{"formula": "CoAl2", "sg": "Fm-3m", "xc": "DFT-HSE06", "DOS near EF (about ±0.4 eV) [states/eV per atom]": 0.453}
{"formula": "HfV₆P₄", "sg": "P6̄m2, No. 187", "case": "neutral vanadium on the phosphorus site (9-fold site), periodic cell with 33 atoms", "xc": "r2SCAN+SOC", "remark": "doubtful: the average over energy may be far from the value at the Fermi level itself, and can even change the other way", "DOS near EF (about ±0.4 eV) [states/eV per atom]": 0.836}
{"formula": "CaNi2Ga", "sg": "C2/m", "xc": "r2SCAN+rVV10", "DOS near EF (about ±0.4 eV) [states/eV per atom]": 0.502}
{"formula": "Zr5Sc3Si", "sg": "Fmm2", "xc": "MS-B86bl", "DOS near EF (about ±0.4 eV) [states/eV per atom]": 1.226}